{"compound": "Sr2H3I", "space_group": "P-3m1, No. 164", "system": "+1% [1-100] uniaxial strain", "method": "PET-OMat-S (machine-learned potential)", "V/N [Å3/atom]": 20.1}
{"compound": "InScO3", "space_group": "R32", "method": "SevenNet-0 (machine-learned potential)", "isotropic shear modulus μ (Hill approximation) [GPa]": 59.67, "polycrystalline Young's modulus (Hill) [GPa]": 159.1, "elastic stiffness c11 [GPa]": 256.9, "elastic stiffness c12 [GPa]": 140.6, "elastic stiffness c13 [GPa]": 111.0, "elastic stiffness c33 [GPa]": 209.9}
{"compound": "Al3As2Sb", "space_group": "I-4m2, No. 119", "system": "lattice parameters set to Ga3As2Sb values", "method": "DFT-LDA", "wavenumber of the lowest-lying optical phonon at the Brillouin zone centre (negative if imaginary) [cm⁻¹]": 70.69}
{"compound": "CdPb4Se3Te2", "space_group": "Cm, No. 8", "method": "GFN1-xTB (tight binding)", "remark": "without LO-TO splitting", "highest phonon wavenumber at q = 0 (without LO–TO splitting) [cm⁻¹]": 182}
{"compound": "TiNbN2", "space_group": "P4/mmm", "system": "on the lattice of HfTiN2", "method": "DFT (PBEsol)", "calculated bandgap energy [eV]": 0.00}
{"compound": "PbO", "space_group": "Pmn21, No. 31", "system": "(010)-plane biaxial strain: -1.6%", "method": "rev-vdW-DF2", "maximum distance from Pb to its first-shell neighbors [Å]": 2.459, "ε_zz (z normal to the (010) plane) [%]": 1.178}
{"compound": "diaspore (HAlO2)", "space_group": "Pnma, No. 62", "method": "r2SCAN+D3(BJ)", "calculated bandgap energy [eV]": 6.70}
{"compound": "Ge3Si5", "space_group": "Pmm2", "system": "+3% biaxial strain in the (001) plane", "method": "r2SCAN meta-GGA", "V/N [Å3/atom]": 21.9}
{"compound": "MnFe2Pt4Ni5", "space_group": "Pmm2", "method": "SevenNet-l3i5 (machine-learned potential)", "V/N [Å3/atom]": 12.8}
{"compound": "Ga2AsSb", "space_group": "P-4m2", "system": "at 2 GPa", "method": "DFT (PBEsol)", "density of states within about 0.2 eV of the Fermi energy [states/eV per atom]": 0.387}
{"compound": "GeSi2C3", "space_group": "P3m1, No. 156", "method": "DFT (PBEsol)", "a [Å]": 3.139, "unit-cell edge length c [Å]": 7.692, "mass per unit volume [g cm⁻³]": 4.170, "average nearest-neighbor distance [Å]": 1.899}
{"compound": "HfTa2C2Si", "space_group": "P-3m1", "system": "at 10 GPa", "method": "DFT (PBEsol)", "V/N [Å3/atom]": 12.7}